orthorhombic Gd1 Ir2 Ti2 (Fmmm, #69); SevenNet-0 (machine-learned potential) (remark: doubtful: it relaxed to a cell whose proportions differ from the given one's by over 8%); shear modulus (Hill average) 34.47 GPa; Young's modulus (Hill average) 95.84 GPa; elastic constant C11 186.0 GPa; elastic constant C12 126.9 GPa; elastic constant C13 124.3 GPa; elastic constant C33 189.6 GPa
tetragonal ordered ZnSe0.5Te0.5 (I-42m, #121); PET-OMAD-S (machine-learned potential); shear modulus (Hill average) 24.96 GPa; Young's modulus (Hill average) 64.90 GPa; elastic constant C11 75.38 GPa; elastic constant C12 44.04 GPa; elastic constant C13 43.66 GPa; elastic constant C33 73.81 GPa